{"compound": "AlNi4Nd", "space_group": "Cmmm, No. 65", "method": "r2SCAN meta-GGA", "average volume per atom [A^3/atom]": 14.3}
{"compound": "BeMoB", "space_group": "Pmmm, No. 47", "method": "r2SCAN meta-GGA", "mass density [g cm⁻³]": 6.90, "energy relative to competing phases [meV atom⁻¹]": 43, "cohesive energy [eV/atom]": 5.57, "N(E_F) [per eV per atom]": 0.29}
{"compound": "VLi2O3", "space_group": "C2/m, No. 12", "method": "r2SCAN+U", "formation energy from the elements [eV/atom]": -2.47}
{"compound": "Hf2AsTe4Br", "space_group": "Pmm2, No. 25", "method": "rev-vdW-DF2", "net magnetization [Bohr magnetons per atom]": 0.00}
{"compound": "LiGeSbTe3", "space_group": "Cc, No. 9", "method": "HSE06 hybrid DFT", "calculated minimum direct band gap [eV]": 0.74}
{"compound": "BaGa2O3S", "space_group": "Imm2", "method": "r2SCAN meta-GGA", "average volume per atom [A^3/atom]": 17.5}
{"compound": "Pb2RaF6", "space_group": "P-3m1, No. 164", "method": "HSE06 hybrid DFT", "calculated minimum direct band gap [eV]": 6.13, "calculated energy gap including spin-orbit interaction [eV]": 5.64, "mass density [g cm⁻³]": 7.34, "energy relative to competing phases [meV atom⁻¹]": 14}
{"compound": "PtSrP2", "space_group": "Cmcm, No. 63", "method": "r2SCAN meta-GGA", "mass density [g cm⁻³]": 6.75, "energy relative to competing phases [meV atom⁻¹]": 70, "cohesive energy [eV/atom]": 4.58}
{"compound": "MoB", "space_group": "Pnma, No. 62", "method": "r2SCAN meta-GGA", "calculated E_gap [eV]": 0.00, "measured": "MoB (phase not stated): band gap 0 eV (a metal, no gap)"}
{"compound": "ZnNi4Th", "space_group": "P-6m2, No. 187", "method": "DFT (PBEsol)", "net magnetization [Bohr magnetons per atom]": 0.00}
{"compound": "LuAgS2", "space_group": "I41/amd", "method": "HSE06 hybrid DFT", "calculated E_gap [eV]": 1.73}
{"compound": "Hf2Ge2SbTe", "space_group": "P4mm, No. 99", "method": "r2SCAN meta-GGA", "formation energy from the elements [eV/atom]": -0.61}
{"compound": "Al3Fe6Mn3C2", "space_group": "P4/mmm, No. 123", "method": "r2SCAN meta-GGA", "current spin polarization [%]": 37, "minimum plasma energy ħω_p over all directions [eV]": 1.45, "free-carrier plasma frequency along the direction where it is highest [eV]": 2.48, "electron mean free path–resistivity product λρ_0 [10⁻¹⁶ Ω m²]": 21.8, "best-axis resistivity scaling figure of merit ρ_0 × λ [10⁻¹⁶ Ω m²]": 17.5, "resistivity scaling figure of merit ρ_0 × λ (worst axis) [10⁻¹⁶ Ω m²]": 43.6}
{"compound": "Sn3BaI8", "space_group": "R-3m, No. 166", "method": "r2SCAN+rVV10", "lowest optical phonon frequency [1/cm]": 12, "maximum phonon frequency ω_max [1/cm]": 150}
{"compound": "ScHgSBr", "space_group": "Pmmn, No. 59", "method": "r2SCAN+D4", "formation energy from the elements [eV/atom]": -1.54}
{"compound": "PtK2Br4", "space_group": "P4/mmm, No. 123", "method": "HSE06 hybrid DFT", "calculated E_gap [eV]": 2.72}